Simulation summary

At the r2SCAN+SOC level, the (110) surface of Ca2LaY (space group P4mm) (5.3 Å film) (remark: doubtful: it includes the strain energy of another functional's geometry) shows a surface energy per unit area of 0.7 J m⁻².

At the OFR2 level, a (010) slab of orthorhombic Ni2Nb2GeSi (space group #26) (14.2 Å thin film) (remark: doubtful: it includes the strain energy of another functional's geometry) shows a surface energy per unit area of 2.5 J m⁻².

At the HSE06 level, a (001) slab of orthorhombic IrZr (space group #63) (6.5 Å thin film) (remark: doubtful: it includes the strain energy of another functional's geometry) shows a surface energy per unit area of 2.3 J m⁻².

At the PBEsol level, a (100) slab of tetragonal Ni2SrSi2N (space group #139) (9.5 Å thin film) shows a surface energy per unit area of 1.6 J m⁻².

At the PBEsol level, the (010) surface of Na2CuF4 (space group P21/c) (9.2 Å film) shows a surface energy per unit area of 0.5 J m⁻².

According to r2SCAN, a (100) slab of orthorhombic Pd3Pt4 (space group #71) (5.5 Å thin film) has a surface energy per unit area of 2.0 J m⁻².

According to PBEsol, a (100) slab of orthorhombic Ag2CaGeS4 (space group #23) (13.5 Å thin film) has a surface energy per unit area of 0.2 J m⁻².

According to HSE06, a (010) slab of orthorhombic CuY2Mg2 (space group #72) (13.5 Å thin film) (remark: doubtful: it includes the strain energy of another functional's geometry) has a surface energy per unit area of 1.0 J m⁻².

According to MEAM (force field), a (001) slab of cubic Pd12Mo (space group #204) (3.7 Å thin film) has a surface energy per unit area of 1.5 J m⁻².

At the r2SCAN+SOC level, a (11-20) slab of rhombohedral Cd5S3Te2 (space group #160) (8.6 Å thin film) (remark: doubtful: it includes the strain energy of another functional's geometry) shows a surface energy per unit area of 0.3 J m⁻².

At the r2SCAN+rVV10 level, a (10-10) slab of hexagonal Cd3S2Te (space group #186) (3.7 Å thin film) shows a surface energy per unit area of 0.4 J m⁻².

At the r2SCAN level, a (11-20) slab of hexagonal Co3Ir (space group #187) (5.2 Å thin film) (remark: doubtful: it includes the strain energy of another functional's geometry) shows a surface energy per unit area of 2.6 J m⁻².

At the SCAN+rVV10 level, a (11-20) slab of rhombohedral Al3Ag4 (space group #166) (5.8 Å thin film) (remark: doubtful: it includes the strain energy of another functional's geometry) shows a surface energy per unit area of 1.2 J m⁻².

At the PBEsol level, a (100) slab of orthorhombic AuNb5 (space group #65) (6.9 Å thin film) shows a surface energy per unit area of 2.4 J m⁻².

At the r2SCAN level, a (100) slab of tetragonal TiSc4N4 (space group #87) (10.4 Å thin film) shows a surface energy per unit area of 2.0 J m⁻².

At the PET-OMat-S+D3(BJ) (machine-learned potential) level, a (010) slab of monoclinic CdMgSe2 (space group #8) (6.4 Å thin film) shows a surface energy per unit area of 0.6 J m⁻².

According to HISS+SOC, a (11-20) slab of trigonal ZrAl2PbO6 (space group #164) (6.9 Å thin film) (remark: doubtful: it includes the strain energy of another functional's geometry) has a surface energy per unit area of 0.5 J m⁻².

At the r2SCAN level, a (111) slab of cubic MoNb (space group #227) (11.1 Å thin film) shows a surface energy per unit area of 3.0 J m⁻².

At the r2SCAN+SOC level, a (100) slab of monoclinic Cu8Au2Si (space group #12) (12.7 Å thin film) (remark: doubtful: it includes the strain energy of another functional's geometry) shows a surface energy per unit area of 1.5 J m⁻².

According to SevenNet-0 (machine-learned potential), the (010) surface of Sn6S2SeTe3 (space group C2/m) (19.3 Å film) has a surface energy per unit area of 0.2 J m⁻².

At the PBEsol level, a (11-20) slab of trigonal BaSbAs (space group #156) (7.2 Å thin film) shows a surface energy per unit area of 0.4 J m⁻².

According to PET-OMat-S (machine-learned potential), a (010) slab of monoclinic HgCu2SiS3Se (space group #8) (7.8 Å thin film) has a surface energy per unit area of 0.3 J m⁻².

At the PBEsol level, a (010) slab of monoclinic Sr4O3F2 (space group #12) (5.4 Å thin film) shows a surface energy per unit area of 1.1 J m⁻².

At the PBEsol level, a (100) slab of tetragonal Ru2YbGe2 (space group #139) (8.4 Å thin film) shows a surface energy per unit area of 2.0 J m⁻².

At the PBEsol level, a (010) slab of monoclinic Al2Ga3As3Sb2 (space group #8) (8.3 Å thin film) shows a surface energy per unit area of 0.6 J m⁻².

According to PBEsol, a (10-10) slab of hexagonal RhMn5 (space group #189) (15.1 Å thin film) (remark: doubtful: the cells may be in different spin or electronic states, so their differences needn't come from the stated change) has a surface energy per unit area of 3.6 J m⁻².

According to r2SCAN, a (100) slab of tetragonal CoTa4Si (space group #97) (9.2 Å thin film) has a surface energy per unit area of 3.3 J m⁻².

According to r2SCAN, a (110) slab of tetragonal NiCo3Fe3 (space group #107) (8.7 Å thin film) has a surface energy per unit area of 2.5 J m⁻².

At the r2SCAN level, a (11-20) slab of hexagonal In2SrN2 (space group #194) (3.5 Å thin film) shows a surface energy per unit area of 0.8 J m⁻².

At the PBEsol level, the (010) surface of HfGeSi2O8 (space group Cmm2) (9.5 Å film) shows a surface energy per unit area of 1.2 J m⁻².

According to r2SCAN+D3(BJ)-ATM, a (001) slab of monoclinic Nb8TaTi2 (space group #12) (12.3 Å thin film) has a surface energy per unit area of 2.6 J m⁻².

According to r2SCAN+SOC, a (010) slab of monoclinic Ga4Ca (space group #12) (12.1 Å thin film) (remark: doubtful: it includes the strain energy of another functional's geometry) has a surface energy per unit area of 1.0 J m⁻².